First-principles data

a-InGaZnO4, Zn atom (with a share of the trapped electrons; neighbours O at 1.99, 2.02, 2.04 and 2.19 Å; nearest metal In at 2.73 Å; 2.15 Å from the defect) at an O vacancy (charge 0; the missing O was bonded to 2 In, 1 Ga and 1 Zn; nearest metals In at 2.1 Å, Zn at 2.2 Å, In at 2.3 Å, Ga at 2.4 Å and Zn at 3.3 Å); HSE06 ΔSCF on r²SCAN geometries (remark: not checked against measurements; a learned potential made the glass); ΔBE(Zn 2p) relative to the Zn mean in the defect-free film -0.37 eV